Calculated properties

diamond cubic silicon, Nb interstitial (Nb(i)), charge +2, spin 3/2, about Td symmetry, nucleus: Si with 4 Si at 2.35 to 2.36 Å, 6.1 Å from the atom with the most spin, mean of 24 alike by PBEsol on HSE06 geometries (remark: sensitive to the k-mesh) => Voronoi atomic spin population ρ 0.012 electrons